Q: What does rev-vdW-DF2 give for interstitial nitrogen just below the silicon-terminated (021) surface of ZrSi2 (axes c < a < b, 1.6 N atoms/nm², most stable site up to 2.58 Å deep) (remark: a host atom moved far off its site)?
A: The maximal displacement magnitude among host atoms is 1.41 Å and the E_strain(host) is 1.71 eV.

Task: estimate the rev-vdW-DF2 result for the transition-state structure for O diffusing into CoAl(110) (Al/Co termination) (the most weakly bound atom of an adsorbed layer of 10.3 O atoms/nm² (7 per cell), with the others left on the surface, between its most stable site up to 2.15 Å deep and that 2.15 to 4.3 Å deep).
Answer: greatest distance moved by a host atom under the combined influence of the cell's O atoms 1.07 Å and energy cost of the host-lattice distortion caused by all O atoms in the cell together 4.01 eV

Task: estimate the rev-vdW-DF2 result for atomic O on the Si-terminated tetragonal WSi2(112) surface (weakest-bound O at 9.7 atoms/nm² (8/cell), most stable site, others still adsorbed) (remark: the layer reconstructs the surface, and other reconstructions may be lower).
Answer: greatest distance moved by a host atom under the combined influence of the cell's O atoms 1.50 Å and energy cost of the host-lattice distortion caused by all O atoms in the cell together 5.63 eV

Q: What does rev-vdW-DF2 give for the transition state for diffusion of H into the Ni/Si-terminated NiSi(111) surface (axes b < a < c, 1.3 H atoms/nm², between its most stable site on the surface and that up to 2.15 Å deep)?
A: The maximal displacement magnitude among host atoms is 0.31 Å and the E_strain(host) is 0.22 eV.

Q: What does rev-vdW-DF2 give for S_ad on CoSi(100) (mixed Co/Si termination) (1.3 sulfur atoms per square nanometre, energetically most favourable site)?
A: The maximal displacement magnitude among host atoms is 0.24 Å and the E_strain(host) is 0.30 eV.

Q: What does rev-vdW-DF2 give for subsurface interstitial O under the Ni-terminated δ-Ni2Si(100) surface (axes b < a < c, the most weakly bound atom of an adsorbed layer of 5.7 O atoms/nm² (3 per cell), with the others left on the surface, most stable site 2.15 to 4.3 Å deep)?
A: The greatest distance moved by a host atom under the combined influence of the cell's O atoms is 0.54 Å and the energy cost of the host-lattice distortion caused by all O atoms in the cell together is 2.23 eV.

Q: What does rev-vdW-DF2 give for an interstitial N atom beneath the Ir(111) surface (nitrogen overlayer of 5.2 atoms/nm² (3 per cell), most loosely bound atom at its most stable interstitial site within a depth of 2.15 Å, others left adsorbed)?
A: The greatest distance moved by a host atom under the combined influence of the cell's N atoms is 0.42 Å and the energy cost of the host-lattice distortion caused by all N atoms in the cell together is 2.26 eV.

Task: estimate the rev-vdW-DF2 result for subsurface interstitial B under the Al-terminated RuAl(100) surface (1.4 B atoms/nm², most stable site up to 2.15 Å deep) (remark: metastable, as a structure with a displaced host atom lies lower).
Answer: maximal displacement magnitude among host atoms 0.96 Å and E_strain(host) 1.66 eV

Q: What does rev-vdW-DF2 give for the transition state for F penetration into the Cu(111) surface (2.0 F atoms per nm², between the lowest-energy site up to 2.15 Å below the surface and the lowest-energy site 2.15–4.3 Å below it) (remark: the saddle leads to a state with a displaced host atom)?
A: The maximal displacement magnitude among host atoms is 3.58 Å and the E_strain(host) is 2.90 eV.

Q: What does rev-vdW-DF2 give for an interstitial N atom beneath the Pt(111) surface (nitrogen overlayer of 4.2 atoms/nm² (2 per cell), most loosely bound atom at its most stable interstitial site within a depth of 2.15 Å, others left adsorbed)?
A: The greatest distance moved by a host atom under the combined influence of the cell's N atoms is 0.31 Å and the energy cost of the host-lattice distortion caused by all N atoms in the cell together is 1.03 eV.

Q: What does rev-vdW-DF2 give for atomic P on the Si-terminated tetragonal MoSi2(112) surface (1.2 phosphorus atoms per square nanometre, energetically most favourable site)?
A: The maximal displacement magnitude among host atoms is 0.50 Å and the E_strain(host) is 0.35 eV.

Q: What does rev-vdW-DF2 give for the transition state for O penetration into the Pd(111) surface (O at 1.7 at./nm², between its strongest binding sites on the surface and within 2.15 Å below it)?
A: The maximal displacement magnitude among host atoms is 0.94 Å and the E_strain(host) is 1.14 eV.